DFT results

SrAuGa6 (space group P4/mmm) by PBEsol (remark: without LO-TO splitting) → maximum zone-center phonon frequency (no LO-TO splitting) 227 1/cm
Mn2Rh3As (space group P-3m1) by vdW-DF-C09 → DOS within ~0.2 eV of E_F 0.696 states/eV per atom, spin polarization near the Fermi level -3.36 %, max. atomic spin moment m_s 3.680 Bohr magnetons